DFT results

Q: What does DFT-r2SCAN give for Sc6CSb2 [Fm-3m]?
A: The elastic constant (C11) is 116 GPa, the elastic constant (C12) is 66.0 GPa and the elastic constant (C44) is 61.8 GPa.

Q: What does DFT-r2SCAN give for Mg3CuGe2 [Pnma]?
A: The volume is 18.8 Å³/atom.